CsHgCoH6 (P312), at 3 GPa by vdW-DF3-opt1 (remark: doubtful) => hole eff. mass (directional harmonic avg.) 5.893 m_0
Al8P5As3 (Amm2), on the lattice of Al8P5Sb3 by mTASK => hole eff. mass (directional harmonic avg.) 0.364 m_0
Cs<sub>2</sub>CdSnTeSe<sub>3</sub> (P2<sub>1</sub>) by r2SCAN => hole eff. mass (directional harmonic avg.) 0.773 m_0, configurational energy (Cm ordering taken as zero) -2.324 meV per atom
CaPbTe<sub>2</sub> (P4/mmm), in the unit cell of CaSnTe<sub>2</sub> by PBEsol => hole eff. mass (directional harmonic avg.) 0.107 m_0, Voigt–Reuss–Hill shear modulus 25.69 GPa, aggregate Young's modulus Y (VRH) 65.78 GPa, stiffness matrix element C11 87.26 GPa, stiffness matrix element C12 54.76 GPa, stiffness matrix element C13 11.24 GPa
Ba<sub>4</sub>Zn<sub>2</sub>PNAs<sub>2</sub> (Pm) by r2SCAN (remark: doubtful) => hole eff. mass (directional harmonic avg.) 0.317 m_0
ZnBeSeTe (P3m1) by SCAN => hole eff. mass (directional harmonic avg.) 0.327 m_0
Li<sub>2</sub>AlBSe<sub>4</sub> (I-4) by OFR2 => hole eff. mass (directional harmonic avg.) 0.480 m_0
KTlInF<sub>7</sub> (Immm), Imm2 configuration, 100% heteroatomic pairs by r2SCAN (remark: doubtful) => hole eff. mass (directional harmonic avg.) 3.489 m_0